Calculated properties

ZrS2, ultrathin sheet, biaxially strained in plane by +2% / DFT (PBE) / elastic strain energy: 7.563 meV atom⁻¹ / average in-plane stress (tensile positive): 1.662 N/m